crystal; case; method; remark; O IAO charge (ground state) [e]
HfO2 on Si(001); "O atom (bonded to 3 Hf at 1.96 to 2.20 Å; 4.5 Å from the defect's centre; 2.2 Å into the amorphous HfO2 from the interface) at an O vacancy (charge 0; 2.7 Å into the amorphous HfO2 from the interface) in a stack"; HSE06 hybrid DFT; one small model of the interface; -0.72
SiO2/Si(111) stack (structure 2); "O atom (bonded to 2 Si at 1.60 to 1.62 Å with an angle of 161°; 4.1 Å from the defect's centre; 1.9 Å into the amorphous SiO2 from the interface) at a Si dangling bond (backed by three Si, a centre of the Pb family) (charge 0; spin moment 1 μB; 1.1 Å into the Si from the interface) in a stack"; HSE06 hybrid DFT; one small model of the interface; -0.91
1L MoS2 covered by amorphous HfO2; "O atom (bonded to 3 Hf at 2.07 to 2.24 Å; 0.0 Å from the defect's centre; 1.5 Å into the amorphous HfO2 from the interface) at an O dangling bond (backed by three Hf) (charge -1; 1.5 Å into the amorphous HfO2 from the interface) in a stack"; HSE06 on HSE06+D3(BJ) geometries; one small model of the interface; -0.82
amorphous Al2O3 on amorphous In3GaZn2O8; "O atom (bonded to 1 H at 0.96 Å, 1 Al at 1.91 Å and 1 In at 2.11 Å; bonded to the added H; 0.6 Å into the amorphous In3GaZn2O8 from the interface) at an In vacancy with added 2 H (charge -1; 2.0 Å into the amorphous In3GaZn2O8 from the interface) in a stack"; HSE06 hybrid DFT; one small model of the interface; -0.80
a-HfO2 on a-SiO2; "added O atom (bonded to 1 O at 1.44 Å, 1 Si at 1.74 Å and 1 Hf at 2.18 Å; 0.3 Å into the amorphous HfO2 from the interface) at interstitial O (charge 0; 0.3 Å into the amorphous HfO2 from the interface) in a stack"; HSE06 hybrid DFT; "one small model of the interface; a lower structure may be missing"; -0.44
SiO2 on (11-20)-oriented SiC (4H polytype); "O atom (bonded to 3 Si at 1.76 to 1.86 Å; 3.6 Å from the defect's centre; 3.5 Å into the amorphous SiO2 from the interface) at an O vacancy (charge +2; 2.0 Å into the amorphous SiO2 from the interface) in a stack"; HSE06 hybrid DFT; "one small model of the interface; atoms move off their sites"; -0.82
a-Al2O3 on a-InGaZn4O7; "O atom (bonded to 1 H at 0.97 Å, 1 Ga at 1.88 Å, 1 Zn at 1.96 Å and 1 In at 2.30 Å; bonded to the added H; 4.2 Å into the amorphous InGaZn4O7 from the interface) at C on O's site with added H (charge +7; 2.8 Å into the amorphous InGaZn4O7 from the interface) in a stack"; HSE06 hybrid DFT; "one small model of the interface; includes a wider rearrangement of the stack; an unsure alignment; atoms move off their sites"; -0.82
a-La2O3 on a-HfO2; "O atom (bonded to 3 La at 2.26 to 2.37 Å; 3.8 Å from the defect's centre; 6.2 Å into the amorphous La2O3 from the interface) at an O vacancy (charge +1; spin moment 1 μB; 3.5 Å into the amorphous La2O3 from the interface) in a stack"; HSE06 hybrid DFT; one small model of the interface; -0.71
La-doped HfO2/SiO2 on Si(001); "O atom (bonded to 2 Si at 1.64 to 1.65 Å with an angle of 144°; 2.0 Å from the defect's centre; 0.1 Å into the Si from the Si/SiO2 interface at the channel's upper face) at a Si dangling bond (backed by two Si and one O) with added F (charge 0; 0.1 Å into the amorphous SiO2 from the Si/SiO2 interface at the channel's upper face) in a stack"; HSE06 hybrid DFT; one small model of the interface; -0.89
SiO2 on Si0.75Ge0.25(001) strained to Si; "O atom (bonded to 2 Si at 1.57 to 1.75 Å with an angle of 136°; 2.3 Å from the defect's centre; 3.1 Å into the amorphous SiO2 from the interface) at interstitial H (charge -1; 4.5 Å into the amorphous SiO2 from the interface) in a stack"; HSE06 hybrid DFT; "one small model of the interface; the alloy is an ordered stand-in"; -0.94
amorphous HfO2 on amorphous InGa3Zn2O8; "O atom (bonded to 1 H at 0.97 Å, 1 Zn at 2.00 Å, 1 In at 2.13 Å and 1 Hf at 2.37 Å; bonded to the added H; 0.1 Å into the amorphous InGa3Zn2O8 from the interface) at a Ga vacancy with added 3 H (charge +3; spin moment 1 μB; 2.4 Å into the amorphous InGa3Zn2O8 from the interface) in a stack"; HSE06 hybrid DFT; "one small model of the interface; includes a wider rearrangement of the stack; an unsure alignment; atoms move off their sites"; -0.87
a-HfO2 on a-In3GaZn2O8; "added O atom (bonded to 2 Zn at 1.98 to 2.01 Å and 2 In at 2.13 to 2.29 Å; 0.8 Å into the amorphous In3GaZn2O8 from the interface) at interstitial O (charge -2; 0.8 Å into the amorphous In3GaZn2O8 from the interface) in a stack"; HSE06 hybrid DFT; "one small model of the interface; includes a wider rearrangement of the stack"; -1.09
a-HfO2 on a-InGaZn4O7; "O atom (bonded to 1 H at 0.98 Å, 1 Ga at 1.99 Å and 1 In at 2.18 Å; bonded to the added H; 5.4 Å into the amorphous InGaZn4O7 from the interface) at Si on Zn's site with added H (charge +3; 3.7 Å into the amorphous InGaZn4O7 from the interface) in a stack"; HSE06 hybrid DFT; "one small model of the interface; includes a wider rearrangement of the stack"; -0.79
amorphous HfO2 on amorphous In2O3; "O atom (bonded to 1 Al at 1.84 Å, 1 In at 2.11 Å and 1 Hf at 2.14 Å; bonded to the added Al; 1.4 Å into the amorphous In2O3 from the interface) at Al on In's site with added H (charge +1; 3.5 Å into the amorphous In2O3 from the interface) in a stack"; HSE06 hybrid DFT; "one small model of the interface; includes a wider rearrangement of the stack"; -0.82
GeO2/Ge(001) stack; "O atom (bonded to 1 H at 1.00 Å and 2 Ge at 1.85 to 1.93 Å; bonded to the added H; 1.7 Å into the amorphous GeO2 from the interface) at interstitial H (charge +1; 1.7 Å into the amorphous GeO2 from the interface) in a stack"; HSE06 hybrid DFT; one small model of the interface; -0.72
a-ZrO2 on a-Al2O3; "O atom (bonded to 3 Zr at 2.02 to 2.28 Å; 4.1 Å from the defect's centre; 5.0 Å into the amorphous ZrO2 from the other interface) at interstitial H (charge -1; 5.2 Å into the amorphous ZrO2 from the interface) in a stack"; HSE06 hybrid DFT; "one small model of the interface; includes a wider rearrangement of the stack"; -0.79
amorphous Al2O3 on amorphous InGaZnO4; "O atom (bonded to 1 Ga at 1.83 Å, 1 Al at 1.84 Å and 1 Cu at 1.91 Å; bonded to the added Cu; 0.7 Å into the amorphous InGaZnO4 from the interface) at Cu on Ga's site with added H (charge 0; spin moment 1 μB; 1.5 Å into the amorphous InGaZnO4 from the interface) in a stack"; HSE06 hybrid DFT; "one small model of the interface; includes a wider rearrangement of the stack"; -0.94
a-Al2O3 on a-SiO2; "O atom (bonded to 3 Al at 1.74 to 1.84 Å; 2.1 Å from the defect's centre; 1.8 Å into the amorphous Al2O3 from the interface) at an O vacancy (charge 0; 0.5 Å into the amorphous Al2O3 from the interface) in a stack"; HSE06 hybrid DFT; one small model of the interface; -0.91
a-HfO2 on a-InGaZnO4; "O atom (bonded to 1 Ga at 1.84 Å and 2 In at 2.11 to 2.26 Å; 1.5 Å from the defect's centre; 5.0 Å into the amorphous InGaZnO4 from the interface) at interstitial H (charge +1; 4.0 Å into the amorphous InGaZnO4 from the interface) in a stack"; HSE06 hybrid DFT; one small model of the interface; -0.83
a-HfO2 on a-Al2O3; "O atom (bonded to 4 Hf at 2.13 to 2.30 Å; 3.4 Å from the defect's centre; 1.4 Å into the amorphous HfO2 from the interface) at interstitial H (charge +1; 1.9 Å into the amorphous HfO2 from the interface) in a stack"; HSE06 hybrid DFT; "one small model of the interface; includes a wider rearrangement of the stack"; -0.79
amorphous HfO2 on monolayer WS2; "O atom (bonded to 2 Hf at 1.93 to 1.96 Å with an angle of 139°; 3.7 Å from the defect's centre; 6.6 Å into the amorphous HfO2 from the other interface) at an O vacancy (charge 0; 6.2 Å into the amorphous HfO2 from the interface) in a stack"; HSE06 on HSE06+D3(BJ) geometries; one small model of the interface; -0.73
Al2O3 on Ge(001); "O atom (bonded to 3 Al at 1.70 to 1.87 Å; 2.5 Å from the defect's centre; 3.1 Å into the amorphous Al2O3 from the interface) at an O vacancy (charge 0; 3.5 Å into the amorphous Al2O3 from the interface) in a stack"; HSE06 hybrid DFT; one small model of the interface; -0.91
Hf0.5Zr0.5O2/SiO2 on a (001)-oriented silicon substrate; "O atom (bonded to 2 Si at 1.61 to 1.65 Å with an angle of 148°; 2.2 Å from the defect's centre; 1.1 Å into the amorphous SiO2 from the Si/SiO2 interface at the channel's upper face) at an O vacancy (charge 0; 0.1 Å into the amorphous SiO2 from the Si/SiO2 interface at the channel's upper face) in a stack"; HSE06 hybrid DFT; one small model of the interface; -0.90
Si4O5N2 on Si(001); "O atom (bonded to 2 Si at 1.66 Å with an angle of 175°; 1.5 Å from the defect's centre; 2.6 Å into the amorphous Si4O5N2 from the interface) at an O vacancy with added F (charge -1; 2.1 Å into the amorphous Si4O5N2 from the interface) in a stack"; HSE06 hybrid DFT; one small model of the interface; -0.89
interface model of orthorhombic Hf0.5Zr0.5O2(100) on a-Al2O3; "O atom (bonded to 1 Al at 1.77 Å, 1 Hf at 2.10 Å and 1 Zr at 2.10 Å; 4.8 Å from the defect's centre; 0.1 Å into the orthorhombic Hf0.5Zr0.5O2 from the interface) at interstitial O (charge -2; 3.4 Å into the amorphous Al2O3 from the interface) in a stack"; HSE06 hybrid DFT; "one small model of the interface; the alloy is an ordered stand-in; includes a wider rearrangement of the stack; a lower structure may be missing"; -0.82
a-SiO2 on (001)-oriented β-Ga2O3; "O atom (bonded to 4 Ga at 1.87 to 2.09 Å; 3.3 Å into the β-Ga2O3 from the interface) in a stack"; HSE06 hybrid DFT; one small model of the interface; -0.75
HfO2/SiO2 on strained Si0.5Ge0.5(001) lattice-matched in plane to Si; "O atom (bonded to 2 Si at 1.65 to 1.66 Å with an angle of 160°; 2.8 Å from the defect's centre; 2.4 Å into the amorphous SiO2 from the Si0.5Ge0.5/SiO2 interface at the channel's upper face) at a Si dangling bond (backed by one Ge, one O and one Si) with added OH (charge 0; 0.2 Å into the amorphous SiO2 from the Si0.5Ge0.5/SiO2 interface at the channel's upper face) in a stack"; HSE06 hybrid DFT; "one small model of the interface; the alloy is an ordered stand-in"; -0.91
1L WSe2 covered by amorphous HfO2; "O atom (bonded to 4 Hf at 2.10 to 2.40 Å; 2.5 Å from the defect's centre; 3.1 Å into the amorphous HfO2 from the interface) at an O vacancy (charge 0; 4.2 Å into the amorphous HfO2 from the interface) in a stack"; HSE06 on HSE06+D3(BJ) geometries; one small model of the interface; -0.80